When (Mg, Zr)-codoped wurtzite AlN (25% and 25% of cation sites, respectively) with alternating doped and undoped basal planes (Al<sub>24</sub>Mg<sub>12</sub>Zr<sub>12</sub>N<sub>48</sub> periodic cell, no epitaxial constraint, relaxed lattice, free of domain walls) is calculated with HSE06 (remark: not checked against measurements), the stiffness matrix element C11 is 269 GPa, the stiffness matrix element C12 is 120 GPa, the stiffness matrix element C13 is 116 GPa, the stiffness matrix element C33 is 189 GPa and the stiffness matrix element C44 is 75 GPa.